Computed values

Calculations on Ge$_3$LaTi (space group P6$_3$/mmc, #194) with r2SCAN yield a density of states N(E) averaged over approximately E$_F$ ± 0.4 eV of 0.290 states/eV per atom.
Calculations on ordered NiRuCo$_2$Si$_{1.5}$Ge$_{0.5}$ (space group Pm, #6) with PBEsol yield a net magnetic moment μ of 0.1 μ_B/atom.
With mBEEF, we obtain for Cl substituting for Se (site 1 of 3) in TaSn3S4Se4 (space group Pm) (1 in 8) a density of states N(E) averaged over approximately E$_F$ ± 0.4 eV of 0.263 states/eV per atom.
With r2SCAN, we obtain for ordered BaSn$_{0.25}$Ge$_{0.75}$O$_3$ (space group P1, #1) an effective mass of electrons of 0.54 m₀.
Calculations on CaRuY$_2$(110) (space group P4/mmm, #123) (slab thickness = 7.2 Å) with PBEsol yield a density of states N(E) averaged over approximately E$_F$ ± 0.2 eV of 1.125 states/eV per atom.
With r2SCAN, we obtain for a C atom occupying a N lattice site in ordered Hf$_2$In$_{0.5}$Ga$_{0.5}$N (space group P$\bar{6}$m2, #187) (1-in-8 replacement) a density of states N(E) averaged over approximately E$_F$ ± 0.4 eV of 0.315 states/eV per atom.
Calculations on FeIr$_2$Mg (space group Fm$\bar{3}$m, #225) with r2SCAN yield a single-crystal elastic constant C12 of 158.9 GPa, a single-crystal elastic constant C44 of 134.8 GPa, a max. atomic spin moment m$_s$ of 3.421 Bohr magnetons, a M$_{orb}$ for the most magnetic atomic species of 0.107 Bohr magnetons, a Poisson's ratio ν$_H$ in the Hill approximation of 0.281 and a polycrystalline longitudinal elastic wave velocity v$_l$ of 5.053 km s⁻¹.
Calculations on the neutral Sn vacancy (next to 3 Ge and 1 Si) in ordered Sn$_{0.3125}$Ge$_{0.375}$Si$_{0.3125}$ (space group P3m1, #156) (64 atoms/cell) with r2SCAN yield a mean radial shift ⟨Δr⟩ of the defect's first neighbours (negative if inward) of -0.315 Å and a maximum atomic displacement in the host lattice of 0.332 Å.
With PBEsol, we obtain for the (11-20) surface of BaThSb2 (space group R-3m) (11.5 Å film) a surface energy γ of 0.9 J m⁻².
Calculations on a Re atom occupying a Mg lattice site in antifluorite GeMg$_2$ (1-in-16 replacement) with PBEsol (remark: doubtful) yield a ΔE$_{sub}$ of 3.3 eV.
With r2SCAN, we obtain for a S atom occupying a Te lattice site (site 2 of 5) in In$_7$Te$_{10}$ (space group R32, #155) (1-in-20 replacement) a calculated widest DOS gap near the Fermi level E$_F$ of 1.338 eV and a calculated HOMO-LUMO energy gap ΔE$_{HL}$ of 1.338 eV.
Calculations on Hf5Si3 (space group P-31m) with HSEsol yield a density of states N(E) averaged over approximately E$_F$ ± 0.4 eV of 0.353 states/eV per atom.
Calculations on a (001)-oriented film of AgHf (approximately 13 Å thick, with Zr on the outermost Hf sites) with OFR2 yield a density of states N(E) averaged over approximately E$_F$ ± 0.2 eV of 1.005 states/eV per atom.
With HSEsol, we obtain for a (010)-oriented film of Co$_2$LaZn$_5$ (film thickness ~7 Å, plane indexed on the ordered lattice, Ag replacing the outermost Zn atoms) (remark: doubtful) a density of states N(E) averaged over approximately E$_F$ ± 0.2 eV of 0.424 states/eV per atom.
With HSE06, we obtain for a Ru atom occupying a Zr lattice site in Se$_3$Zr (space group P2$_1$/m, #11) (1-in-8 replacement) (remark: doubtful: it includes the strain energy of another functional's geometry) a ΔE$_{sub}$ of 4.7 eV.
Calculations on an Au atom occupying a Se lattice site (site 1 of 2) in ε-InSe (1-in-16 replacement) with vdW-DF2 yield a ΔE$_{sub}$ of 1.4 eV.
Calculations on neutral interstitial H in BaCoH$_6$K (space group F$\bar{4}$3m, #216) (36 atoms/cell) with HSE06 yield a calculated widest DOS gap near the Fermi level E$_F$ of 2.156 eV, a calculated HOMO-LUMO energy gap ΔE$_{HL}$ of 1.258 eV, a total spin magnetic moment of the cell of 1 Bohr magnetons and a max. atomic spin moment m$_s$ of 0.786 Bohr magnetons.
Calculations on a neutral Mg vacancy (site 2 of 3) in Mg9LaY2 (space group C2/m) (36-atom cell) with HSE06 yield a density of states N(E) averaged over approximately E$_F$ ± 0.4 eV of 0.714 states/eV per atom.
Calculations on neutral Ar at an interstitial site in MgO$_6$Sc$_2$V (space group P1, #1) (pure-element reservoirs, 30-atom supercell) with optPBE-vdW (remark: doubtful: it includes the strain energy of another functional's geometry) yield a formation energy of 6.9 eV.
With r2SCAN, we obtain for Pd$_7$Pt$_3$(100) (space group C2/m, #12) (slab thickness = 13.7 Å) a density of states N(E) averaged over approximately E$_F$ ± 0.2 eV of 1.862 states/eV per atom.
Calculations on the (100) surface of AuCu2Zn (space group I4/mmm) (5.6 Å film) with r2SCAN yield a density of states N(E) averaged over approximately E$_F$ ± 0.2 eV of 0.304 states/eV per atom.
Calculations on a Li atom occupying an Ag lattice site (site 1 of 7) in Ag$_7$Au$_3$In$_2$ (space group P3m1, #156) (1-in-28 replacement) with PBEsol yield a ΔE$_{sub}$ of -0.8 eV.
With LDA, we obtain for a Se atom occupying a Br lattice site (site 1 of 3) in Br$_4$GaNa (space group Pnma, #62) (1-in-16 replacement) a total spin magnetic moment of the cell of 1 Bohr magnetons and a max. atomic spin moment m$_s$ of 0.371 Bohr magnetons.
With r2SCAN, we obtain for the neutral Mn vacancy (next to 2 Al, 6 Mn and 6 V) in AlMn$_6$V$_5$ (space group Immm, #71) (24 atoms/cell) (remark: doubtful) a mean radial shift ⟨Δr⟩ of the defect's first neighbours (negative if inward) of -0.008 Å and a maximum atomic displacement in the host lattice of 0.121 Å.
With PBEsol, we obtain for BaMgAu2Zn (space group I-4m2) (remark: without LO-TO splitting) a maximum zone-center phonon frequency (no LO-TO splitting) of 239 1/cm.
With PBEsol+U, we obtain for CrCuS$_3$Sr (space group P2$_1$/m, #11) a calculated HOMO-LUMO energy gap ΔE$_{HL}$ of 0.181 eV.
Calculations on Co substituting for W in BaWO4 (space group C2/c) (1 in 4) with HSE06 yield a lattice parameter along the a axis of 5.600 Å, a unit-cell parameter c of 12.83 Å, an average nearest-neighbor distance at the 4-coordinate dopant site of 1.660 Å and a lattice volume change on a per-atom basis of -1.204 %.
Calculations on MnSb2S4 (space group P-1) with v2-sregTM (remark: not the ground state) yield a max. atomic spin moment m$_s$ of 4.305 Bohr magnetons.
With r2SCAN, we obtain for the (100) surface of Mg6CuZn (space group I4/mmm) (11.0 Å film) a ⟨d$_{NN}$⟩ of 2.831 Å, a geometric slab thickness excluding atomic radii of 9.264 Å and a min. internuclear distance of 2.606 Å.
Calculations on the (11-20) surface of RuNi (space group P3m1) (5.3 Å film) with r2SCAN yield a ⟨d$_{NN}$⟩ of 2.442 Å, a geometric slab thickness excluding atomic radii of 3.927 Å and a min. internuclear distance of 2.378 Å.
Calculations on AsTi$_2$(001) (space group Pnma, #62) (slab thickness = 16.3 Å) with HSE06 yield a density of states N(E) averaged over approximately E$_F$ ± 0.2 eV of 0.537 states/eV per atom.
With PET-OMat-S (machine-learned potential), we obtain for neutral antisite Mo on the Te sublattice (site 2 of 6) in ordered W$_{0.25}$Mo$_{0.75}$S$_{0.5}$Te$_{1.5}$ (space group Cm, #8) (pure-element reservoirs, 24-atom supercell) (remark: doubtful: it includes the strain energy of another functional's geometry) a formation energy of 3.9 eV.